Calculated properties

Q: What does r2SCAN ΔSCF give for Ba on Hf's site next to C on O's site in monoclinic HfO2 (P21/c) (charge +2, on the O site with 3 Hf at 2.04 to 2.14 Å, atom: C with 2 O at 1.30 to 1.33 Å and 2 Hf at 2.39 to 2.65 Å, part of the defect) (remark: such values missed their lab check; less sure, as charge may have moved towards the hole)?
A: The C 1s core-level binding energy shift relative to interstitial C in charge state +4 is -3.35 eV and the final-state contribution to the C 1s core-level shift relative to interstitial C in charge state +4 is -0.59 eV.

Q: What does HSE06 ΔSCF on r2SCAN+rVV10 geometries give for a C atom (in C10H26MoN3O; bonded to N and 3 C; one of 2 alike) of the adsorbed product of the step O-Mo(NtBu)2(NMe2)* + H2O → O-Mo(NtBu)(NHtBu)(NMe2)(OH)* (earlier: Mo(NtBu)2(NMe2)2 binds at O-H and loses NMe2 as HNMe2) on hydroxylated α-cristobalite SiO2(101) (single silanols, 4.9 OH/nm²) (0.61 nm⁻² coverage) (remark: not checked against measurements; the product may have lower forms)?
A: The core-level C 1s binding-energy shift (relative to C bonded to N and 3 C in gaseous Mo(NtBu)2(NMe2)2) is 0.69 eV.

Task: estimate the HSE06 ΔSCF on r2SCAN+rVV10 geometries result for a C atom (in C6H14NSi; bonded to 3 H and C; one of 2 alike) of reacted SiH3(NiPr2) (split into C6H14NSi (on N and Si), H (on Si) and 2 × H (on N)) on bare β-Si3N4(0001) (coverage 0.67 per nm²) (remark: not checked against measurements; the surface is metastable, as it has a lower form; other products may be lower).
Answer: C 1s binding energy shift relative to C bonded to 3 H and C in gas-phase SiH3(NiPr2) -0.28 eV

Task: estimate the HSE06 ΔSCF on r2SCAN+rVV10 geometries result for a C atom (in C2H5; bonded to 2 H and C, and to Si of the surface) of reacted AlEt3 (split into C4H10AlF (with F from the slab, on F) and C2H5 (on Si)) on Si(100)-(2×1) with two F atoms per dimer, one at each end (0.85 nm⁻² coverage) (remark: not checked against measurements; other products may be lower).
Answer: C 1s core-level shift vs. C bonded to 2 H, C and Al in gas-phase Al(C2H5)3 0.59 eV

Task: estimate the HSE06 ΔSCF on r2SCAN+rVV10 geometries result for a C atom (bonded to H and 2 O) of intact adsorbed HCOOH on fluorinated wurtzite ZnO(10-10), with 11.9 F per nm² (coverage 0.75 per nm²) (remark: not checked against measurements; the surface is metastable, as it has a lower form; at best metastable, as a reacted form is lower; less sure, as electrons probably drifted into a level that the hole pulls down).
Answer: shift in carbon 1s binding energy from that of carbon bonded to H and 2 O in HCOOH vapour 0.15 eV

Q: What does PBEsol ΔSCF on r2SCAN+rVV10 geometries give for a C atom (bonded to 3 H and C; one of 2 alike) of intact adsorbed Ru(EtCp)2 on bare Cu(100) (coverage 0.99 per nm²) (remark: not checked against measurements; partly dissociated, with a bond stretched by over 18%)?
A: The core-level C 1s binding-energy shift (relative to C bonded to 3 H and C in gaseous Ru(EtCp)2, after adding the adsorbate-free surface's work function) is -0.52 eV.

Task: estimate the PBEsol ΔSCF on r2SCAN+rVV10 geometries result for a C atom (bonded to 3 H and C; C-C 1.53 Å) of intact adsorbed ZnEt2 on (0001) face of ruthenium with 25% of its hcp hollows filled by oxygen in a 2×2 superstructure (0.57 nm⁻² coverage) (remark: not checked against measurements; at best metastable, as a reacted form is lower).
Answer: C 1s core-level shift vs. C bonded to 3 H and C in gaseous DEZ (adsorbate-free surface work function added) -1.03 eV

Task: estimate the r2SCAN ΔSCF on r2SCAN+rVV10 geometries result for a C atom (bonded to O and Mo; one of 3 alike) of intact adsorbed Mo(CO)6 on bare TiSi2 (001) substrate (C54 phase) (0.64 nm⁻² coverage) (remark: not checked against measurements; the thin slab distorts; the surface is metastable, as it has a lower form; at best metastable, as a reacted form is lower).
Answer: C 1s core-level shift (work function of the adsorbate-free surface added) with respect to C bound to O and Mo in gaseous molybdenum hexacarbonyl -3.55 eV, initial-state part of the C 1s shift (relative to C bonded to O and Mo in gaseous hexacarbonylmolybdenum, after adding the adsorbate-free surface's work function) -1.04 eV and final-state (screening) part of the C 1s shift (relative to C bonded to O and Mo in gaseous hexacarbonylmolybdenum, after adding the adsorbate-free surface's work function) -2.51 eV